First-principles data

According to r²SCAN, an H-containing O vacancy near the interface of Al2O3 on an In-terminated InP(001) surface (0.1 Å into the amorphous Al2O3 from interface 1, the upper cation-terminated (001) face of InP against Al2O3) (remark: one site in one model; the passivant doesn't stay bonded at the defect; a nearby site is lower; a lower state of another sort isn't counted; includes a wider rearrangement of the stack; the same calculation in HSE06 missed its lab check) has a thermodynamic charge transition level ε(+3/+1) referenced to the InP valence band maximum of 0.64 eV.